Computed values

LiBH3 (space group C2/m) by the RPA on a reaction (on r2SCAN's orbitals, with some energies from r2SCAN) (remark: with the correction of another form of a product) → RPA H2 release energy 0.46 eV per molecule
double perovskite Na2LiAlH6 by the RPA on a reaction (on r2SCAN's orbitals) → RPA H2 release energy 0.67 eV per molecule
tetragonal KAlH4 (potassium alanate) (space group P4/mmm) by the RPA on a reaction (on r2SCAN's orbitals) → RPA H2 release energy 0.23 eV per molecule
NaCaIrH6 (space group F-43m) by the RPA on a reaction (on r2SCAN's orbitals) → RPA H2 release energy 1.36 eV per molecule
cubic Cs2PtH6 (space group Fm-3m) by the RPA on a reaction (on r2SCAN's orbitals) → RPA H2 release energy 0.60 eV per molecule
rhombohedral MgZr2H6 (space group R-3m) by the RPA on a reaction (on r2SCAN's orbitals) → RPA H2 release energy 0.87 eV per molecule